Au(111) (clean surface), ordered monolayer of the phosphonic acid C12H27O3P (R-PO(OH)2 → RPO3H* + ½ H2, R = dodecyl), 1-molecule cell, 4.58 molecules/nm² by BEEF-vdW on rev-vdW-DF2 geometries (remark: not checked against measurements; without the herringbone reconstruction) => SAM formation energy per molecule vs the unfunctionalized surface and gas-phase precursor (negative if exothermic) -0.69 eV, φ (uncoated substrate) 5.33 eV
bare W(110), ordered monolayer of the amine C6H7N (R-NH2 → RNH2*, R = phenyl), 3.54 molecules per nm², 1 per cell by optB88-vdW on rev-vdW-DF2 geometries (remark: not checked against measurements) => SAM formation energy per molecule vs the unfunctionalized surface and gas-phase precursor (negative if exothermic) -1.45 eV
hydroxylated α-Al2O3(0001) surface with 15.3 bridging OH groups per nm², ordered monolayer of the silanetriol C6H8O3Si (O-H* + R-Si(OH)3 → O-Si(OH)2R* + H2O, R = phenyl), 2-molecule cell, 5.11 molecules/nm² by optB88-vdW on rev-vdW-DF2 geometries (remark: not checked against measurements; the silanes aren't cross-linked) => SAM formation energy per molecule vs the unfunctionalized surface and gas-phase precursor (negative if exothermic) 0.08 eV
bare AlN(10-10), ordered monolayer of the thiol C12H26S (R-SH → RS* + H*, R = dodecyl, H* on a surface anion), 4.32 molecules per nm², 2 per cell by rev-vdW-DF2 (remark: not checked against measurements) => SAM formation energy per molecule vs the unfunctionalized surface and gas-phase precursor (negative if exothermic) -3.90 eV, energy change per unit area on reaction of the gas with the uncoated surface (negative if energy is released) -16.8 eV/nm²
hydroxylated (0001) surface of α-quartz SiO2 (geminal silanols, 9.7 OH/nm²), ordered monolayer of the silanetriol C11H24O3Si (O-H* + R-Si(OH)3 → O-Si(OH)2R* + H2O, R = undec-10-enyl), 1-molecule cell, 4.87 molecules/nm² by rev-vdW-DF2 (remark: not checked against measurements; the silanes aren't cross-linked; includes a rearrangement of the surface) => SAM formation energy per molecule vs the unfunctionalized surface and gas-phase precursor (negative if exothermic) -1.21 eV, energy change per unit area on reaction of the gas with the uncoated surface (negative if energy is released) -5.9 eV/nm²
bare monoclinic HfO2(-111), ordered monolayer of the carboxylic acid C5H10O2 (R-COOH → RCOO* + H*, R = butyl, H* on a surface anion), 4.58 molecules per nm², 2 per cell by rev-vdW-DF2 (remark: not checked against measurements) => SAM formation energy per molecule vs the unfunctionalized surface and gas-phase precursor (negative if exothermic) -2.29 eV, energy change per unit area on reaction of the gas with the uncoated surface (negative if energy is released) -10.5 eV/nm²
pristine TiN(100), ordered monolayer of the alkyne C6H10 (R-C≡CH → RCC* + ½ H2, R = butyl), 2-molecule cell, 4.48 molecules/nm² by optB88-vdW on rev-vdW-DF2 geometries (remark: not checked against measurements) => SAM formation energy per molecule vs the unfunctionalized surface and gas-phase precursor (negative if exothermic) -0.81 eV
Co(0001) (clean surface), ordered monolayer of the phosphonic acid C8H19O3P (R-PO(OH)2 → RPO3* + H2, R = octyl), 1-molecule cell, 3.81 molecules/nm² by optB88-vdW on rev-vdW-DF2 geometries (remark: not checked against measurements) => SAM formation energy per molecule vs the unfunctionalized surface and gas-phase precursor (negative if exothermic) -1.88 eV